DFT results

[r2SCAN meta-GGA] orthorhombic AgAuPdSe (No. 38), m/n superlattice, m = 1, n = 1: mean nearest-neighbour (NN) distance of gold for a coordination number of 13 = 3.109 angstrom